Relaxed structures from a DFT study of Ti on C's site in SiC (P63mc)

They can include metastable forms and reference structures, such as a clean host or a free molecule. Learned potentials proposed many of the starting structures, and made any amorphous part.

A periodic cell (C47Si48Ti, charge -2, net moment 2 μB), relaxed in DD-RSH-CAM with forces of up to 0.29 eV/Å left:
96
Lattice="0 0 10.0772 9.2335 5.3309 0 0 10.6619 0" pbc="T T T"
Si 0.013 0.069 0.035
Si 0.011 5.338 0.007
Si 1.552 8.001 0.024
Si 4.626 8.008 0.012
Si 7.763 7.97 0.035
Si 3.092 10.664 0.007
Si 6.167 10.667 0.024
Si 7.711 13.327 0.012
Si 0.171 1.874 1.815
C 1.744 2.78 1.783
C 0.006 5.332 1.897
C 6.137 5.318 1.871
C 3.098 5.356 1.881
C 1.561 7.993 1.908
C 4.609 8.013 1.893
C 7.666 8.029 1.936
C 0.017 10.618 1.937
C 3.085 10.662 1.897
C 6.166 10.679 1.907
C 4.651 13.329 1.881
C 7.708 13.31 1.894
Si 4.612 4.438 2.512
Si 1.567 4.466 2.521
Si 0.018 7.112 2.531
Si 3.093 7.111 2.531
Si 6.129 7.106 2.508
Si 4.633 9.784 2.53
Si 3.115 12.447 2.52
Si 6.168 12.447 2.532
Si 7.683 15.08 2.508
Si 1.552 9.762 2.562
Si 7.692 9.787 2.562
Ti 8.357 6.602 3.786
C 3.055 1.768 4.399
C 1.523 4.425 4.399
C 4.622 4.443 4.407
C 7.713 4.454 4.419
C 0.017 7.125 4.422
C 3.114 7.08 4.427
C 6.175 7.113 4.418
C 4.643 9.777 4.422
C 6.151 12.481 4.427
C 1.63 9.683 4.451
C 7.664 9.894 4.451
Si 1.281 2.516 4.872
Si 4.586 2.67 5.024
Si 3.069 5.3 5.024
Si 0.02 5.35 5.034
Si 4.655 7.996 5.042
Si 3.107 10.666 5.033
Si 7.715 13.357 5.043
Si 6.162 5.332 5.055
Si 1.583 7.951 5.057
Si 6.141 10.719 5.058
Si 7.646 8.19 5.227
Si 0.146 10.52 5.225
C 1.492 2.636 6.873
C 0.009 5.34 6.924
C 3.078 5.327 6.911
C 6.162 5.332 6.928
C 1.548 7.984 6.948
C 4.623 8 6.938
C 3.093 10.661 6.923
C 6.151 10.673 6.948
C 4.616 13.325 6.911
C 7.702 13.328 6.938
C 7.66 8.042 7.061
C 0.025 10.606 7.059
Si 3.058 3.54 7.497
Si 0.013 3.567 7.572
Si 1.549 6.213 7.568
Si 4.617 6.22 7.558
Si 7.703 6.222 7.57
Si 0.013 8.85 7.629
Si 3.083 8.885 7.567
Si 6.133 8.909 7.63
Si 1.56 11.551 7.572
Si 4.618 11.558 7.568
Si 7.7 11.551 7.567
Si 6.158 14.212 7.558
C 0.028 3.594 9.443
C 3.117 3.574 9.381
C 1.589 11.551 9.444
C 1.553 6.225 9.463
C 4.622 6.232 9.451
C 7.675 6.206 9.451
C 0.017 8.879 9.503
C 3.086 8.889 9.461
C 6.16 8.899 9.503
C 4.631 11.556 9.463
C 7.705 11.552 9.461
C 6.172 14.21 9.451
Si 1.578 2.686 10.016
Si 4.623 2.673 10.066
Si 3.09 5.329 10.066
Si 6.152 5.326 10.067

A periodic cell (C47Si48Ti, charge -1, net moment 3 μB), relaxed in DD-RSH-CAM with forces of up to 0.25 eV/Å left:
96
Lattice="0 0 10.0772 9.2335 5.3309 0 0 10.6619 0" pbc="T T T"
Si 0.014 0.026 0.022
Si 0.012 5.337 0.007
Si 1.555 7.995 0.021
Si 4.619 8.007 0.01
Si 7.726 7.993 0.021
Si 3.091 10.665 0.007
Si 6.164 10.674 0.021
Si 7.707 13.32 0.009
C 1.752 2.785 1.761
C 0.009 5.337 1.894
C 6.142 5.321 1.868
C 3.102 5.357 1.878
C 1.562 7.997 1.904
C 4.614 8.012 1.892
C 7.692 8.022 1.926
C 0.024 10.644 1.927
C 3.09 10.663 1.894
C 6.169 10.679 1.904
C 4.653 13.331 1.878
C 7.71 13.314 1.892
Si 0.218 1.9 2.025
Si 4.617 4.44 2.51
Si 1.57 4.476 2.514
Si 0.021 7.115 2.53
Si 3.094 7.113 2.529
Si 6.134 7.111 2.498
Si 4.635 9.784 2.53
Si 3.124 12.445 2.514
Si 6.17 12.448 2.529
Si 7.688 15.082 2.498
Si 1.558 9.764 2.554
Si 7.698 9.791 2.554
Ti 8.286 6.561 3.821
C 3.035 1.767 4.394
C 1.512 4.408 4.394
C 4.623 4.444 4.405
C 0.017 7.122 4.423
C 3.11 7.073 4.423
C 6.18 7.12 4.426
C 1.635 9.677 4.441
C 4.64 9.778 4.423
C 7.662 9.902 4.441
C 6.144 12.481 4.423
C 7.72 15.116 4.426
Si 1.278 2.514 4.883
Si 4.58 2.671 5.022
Si 0.017 5.349 5.035
Si 3.066 5.293 5.022
Si 4.646 7.995 5.044
Si 3.105 10.663 5.035
Si 7.71 13.35 5.044
Si 6.154 5.328 5.067
Si 1.583 7.946 5.055
Si 6.136 10.722 5.055
Si 7.641 8.218 5.218
Si 0.166 10.502 5.217
C 1.49 2.635 6.87
C 0.008 5.334 6.928
C 3.076 5.327 6.906
C 6.163 5.333 6.938
C 1.547 7.982 6.945
C 4.62 7.999 6.936
C 3.087 10.663 6.928
C 6.149 10.672 6.945
C 4.615 13.324 6.906
C 7.701 13.325 6.936
C 7.663 8.04 7.052
C 0.024 10.609 7.05
Si 3.062 3.542 7.488
Si 0.012 3.563 7.576
Si 1.549 6.211 7.566
Si 4.614 6.22 7.556
Si 7.706 6.223 7.573
Si 0.01 8.848 7.618
Si 3.081 8.885 7.564
Si 6.131 8.909 7.619
Si 7.699 11.549 7.564
Si 1.555 11.552 7.576
Si 4.617 11.559 7.566
Si 6.157 14.209 7.556
C 3.124 3.578 9.373
C 4.626 6.234 9.448
C 6.175 14.213 9.448
C 0.026 3.575 9.46
C 1.553 6.222 9.459
C 7.695 6.217 9.468
C 0.016 8.871 9.496
C 3.083 8.892 9.458
C 6.153 8.902 9.497
C 7.706 11.548 9.458
C 1.572 11.559 9.46
C 4.628 11.558 9.46
Si 1.601 2.699 10.002
Si 4.629 2.674 10.063
Si 3.094 5.334 10.063
Si 6.154 5.328 10.066

A periodic cell (C47Si48Ti, charge -1, net moment 1 μB), relaxed in DD-RSH-CAM with forces of up to 0.19 eV/Å left:
96
Lattice="0 0 10.0772 9.2335 5.3309 0 0 10.6619 0" pbc="T T T"
Si 0.011 5.334 0.007
Si 1.556 7.988 0.022
Si 4.618 8.01 0.011
Si 3.088 10.667 0.006
Si 6.159 10.677 0.023
Si 7.708 13.318 0.011
C 1.748 2.784 1.724
C 0.014 5.334 1.892
C 6.149 5.324 1.878
C 3.108 5.359 1.878
C 1.565 7.998 1.906
C 4.628 8.023 1.893
C 7.719 8.012 1.887
C 0.028 10.672 1.886
C 3.089 10.669 1.891
C 6.172 10.68 1.906
C 4.658 13.337 1.878
C 7.724 13.32 1.893
Si 0.237 1.912 2.101
Si 4.624 4.444 2.518
Si 1.574 4.477 2.511
Si 0.026 7.108 2.532
Si 3.102 7.116 2.535
Si 6.142 7.106 2.508
Si 4.631 9.793 2.533
Si 3.127 12.448 2.511
Si 6.176 12.453 2.535
Si 7.689 15.091 2.508
Si 1.559 9.774 2.552
Si 7.708 9.787 2.552
Ti 8.341 6.593 3.849
C 3.035 1.772 4.388
C 1.516 4.406 4.389
C 4.624 4.444 4.409
C 0.016 7.115 4.422
C 3.107 7.077 4.424
C 6.16 7.122 4.414
C 1.616 9.684 4.442
C 4.633 9.781 4.423
C 7.658 9.881 4.442
C 6.145 12.476 4.425
C 7.712 15.098 4.415
Si 1.25 2.497 4.878
Si 4.579 2.668 5.019
Si 0.016 5.338 5.031
Si 3.064 5.294 5.019
Si 4.642 7.999 5.044
Si 3.094 10.668 5.031
Si 7.712 13.344 5.044
Si 6.167 5.335 5.059
Si 1.576 7.949 5.053
Si 6.136 10.714 5.054
Si 7.624 8.191 5.253
Si 0.136 10.499 5.251
C 1.491 2.635 6.881
C 4.614 2.664 6.904
C 0.007 5.331 6.927
C 3.078 5.325 6.904
C 6.166 5.335 6.936
C 1.548 7.976 6.944
C 4.614 8 6.939
C 3.083 10.664 6.927
C 6.145 10.677 6.945
C 7.699 13.319 6.939
C 7.648 8.048 7.08
C 0.023 10.593 7.079
Si 3.061 3.542 7.485
Si 0.01 3.559 7.574
Si 1.549 6.205 7.561
Si 4.616 6.22 7.552
Si 7.709 6.225 7.562
Si 0.012 8.832 7.618
Si 3.076 8.886 7.564
Si 6.118 8.918 7.619
Si 7.697 11.544 7.564
Si 1.551 11.552 7.573
Si 4.612 11.562 7.561
Si 6.158 14.211 7.552
C 3.131 3.582 9.369
C 4.631 6.237 9.449
C 6.18 14.215 9.449
C 0.022 3.568 9.458
C 1.556 6.216 9.459
C 7.698 6.219 9.465
C 0.018 8.856 9.494
C 3.08 8.891 9.46
C 6.142 8.911 9.494
C 7.703 11.546 9.46
C 1.565 11.559 9.458
C 4.625 11.562 9.459
Si 1.615 2.707 9.978
Si 4.634 2.679 10.063
Si 3.101 5.335 10.063
Si 6.16 5.331 10.072
Si 7.701 8.002 10.076
Si 0.01 10.662 10.076

A periodic cell (C47Si48Ti, charge +1, net moment 1 μB), relaxed in HSE06:
96
Lattice="0 0 10.0772 9.2335 5.3309 0 0 10.6619 0" pbc="T T T"
Si 3.074 5.346 0.014
Si 6.144 5.34 0.001
Si 9.222 10.671 0
Si 7.682 13.328 0.013
C 7.515 8.103 1.754
C 1.507 2.685 1.91
C 4.636 2.704 1.876
C 3.063 5.344 1.901
C 6.141 5.346 1.889
C 9.202 5.353 1.909
C 1.518 7.963 1.876
C 4.576 8.017 1.877
C 3.042 10.684 1.913
C 6.118 10.691 1.878
C 9.215 10.67 1.887
C 7.678 13.338 1.9
Si 8.986 7.253 2.233
Si 3.138 1.836 2.475
Si 7.661 4.445 2.545
Si 1.521 4.472 2.546
Si 4.605 4.47 2.528
Si 3.066 7.113 2.528
Si 6.096 7.12 2.502
Si 1.518 9.694 2.473
Si 4.599 9.785 2.527
Si 7.656 9.821 2.5
Si 6.146 12.45 2.527
Si 9.204 12.437 2.528
Ti 1.118 1.13 3.743
C 3.09 1.791 4.418
C 4.607 4.446 4.419
C 1.569 4.535 4.436
C 3.101 7.143 4.418
C 6.204 7.099 4.389
C 7.731 9.738 4.387
C 1.534 9.759 4.417
C 4.627 9.769 4.415
C 6.141 12.406 4.415
C 9.226 12.447 4.419
C 7.63 15.035 4.436
Si 7.872 7.895 4.924
Si 6.143 5.328 5.042
Si 4.654 7.998 5.031
Si 6.176 10.631 5.03
Si 9.232 10.679 5.041
Si 4.62 2.672 5.054
Si 3.102 5.376 5.055
Si 1.536 7.993 5.055
Si 3.111 10.646 5.085
Si 7.669 13.288 5.055
Si 1.6 2.843 5.196
Si 9.11 15.852 5.2
C 4.623 2.67 6.94
C 3.089 5.342 6.94
C 6.154 5.334 6.929
C 1.54 7.992 6.94
C 4.623 7.996 6.912
C 7.748 7.968 6.872
C 3.074 10.666 6.945
C 6.162 10.66 6.911
C 9.232 10.665 6.929
C 7.693 13.317 6.94
C 1.573 2.703 7.026
C 9.22 15.949 7.029
Si 6.172 8.879 7.494
Si 1.535 0.895 7.568
Si 0.002 3.566 7.569
Si 3.11 3.58 7.602
Si 6.164 3.558 7.563
Si 1.543 6.215 7.563
Si 4.623 6.229 7.564
Si 7.687 6.217 7.57
Si 3.082 8.882 7.561
Si 7.693 11.545 7.563
Si 4.625 11.553 7.56
Si 9.23 14.179 7.604
C 6.12 8.91 9.381
C 1.528 0.899 9.467
C 3.085 3.573 9.486
C 6.159 3.567 9.454
C 1.533 6.216 9.454
C 4.611 6.232 9.458
C 7.679 6.234 9.457
C 3.063 8.895 9.457
C 9.217 8.897 9.457
C 4.604 11.565 9.457
C 7.684 11.556 9.457
C 9.225 14.206 9.486
Si 7.633 8.036 9.983
Si 1.531 2.679 10.072
Si 4.624 2.683 10.069
Si 9.221 5.336 10.071
Si 1.53 7.985 10.069
Si 4.604 8.01 10.06
Si 3.063 10.674 10.075
Si 6.14 10.671 10.06
